r2SCAN gives C on O's site near the interface of amorphous Al2O3 on β-Ga2O3(-201) (3.4 Å into the β-Ga2O3 from interface 1) (remark: one site in one model; a metastable level in HSE06; includes a wider rearrangement of the stack; an unsure charge correction; its depth differs with its charge; the same calculation in HSE06 missed its lab check) a charge transition level (CTL) +4/+3 with the β-Ga₂O₃ VBM set to zero of 2.06 eV. HISS predicts that an O vacancy near the amorphous SiO₂/β-Ga₂O₃(-201) interface (3.7 Å into the β-Ga2O3 from interface 1, at a site bonded to 3 Ga) (remark: one site in one model; a metastable level in HSE06; a nearby site is lower; a lower state of another sort isn't counted; not converged with the cell's size; the same calculation in HSE06 missed its lab check) has a charge transition level (CTL) +2/+1 with the β-Ga₂O₃ VBM set to zero of 3.58 eV.